First-principles data

Crystal	Symmetry	Functional	DOS within ~0.2 eV of EF [states/eV per atom]
HfMoS₃Te	P3m1	GGA-PBEsol	0.608